GaAs(110), with one OH on each top Ga and one H on each top As, surface O atom (bonded to Ga, and to Hf of the adsorbate; level with the adsorbate-free surface's top heavy atom) beside the adsorbed product of the step O-H* + HfCl4 → O-HfCl3* + HCl, coverage 0.74 per nm² by r²SCAN+rVV10 (remark: the surface is metastable, as it has a lower form; the product may have lower forms) -> bond length O-Ga 1.82 Å, bond length O-Hf (to the adsorbate) 1.89 Å
bare a-InGaZnO₄ surface, surface O atom (bonded to Ga, Zn and In, and to In of the adsorbate; 1.9 Å below the adsorbate-free surface's top heavy atom) beside intact adsorbed In(NMe2)3, adsorbed at an areal density of 0.86/nm² by r²SCAN+rVV10 (remark: one small patch, and a learned potential made the glass) -> bond length O-Ga 1.94 Å, bond length O-Zn 2.00 Å, bond length O-In 2.19 Å, bond length O-In (to the adsorbate) 2.18 Å